Calculated properties

GaN, Li–Sn complex (LiGa–SnGa), charge 0, spin 1/2, about C1 symmetry, nucleus: Ga with 4 N at 1.94 to 1.95 Å, 3.51 Å from the atom with the most spin by HSE06 => CQ(⁶⁹Ga) 1.24 MHz, EFG asymmetry parameter η 0.63, site spin magnetisation (Voronoi-cell integration) -0.002 electrons, site-projected net spin of s character (PAW sphere) -0.001 electrons, PAW-sphere p spin population of the atom -0.001 electrons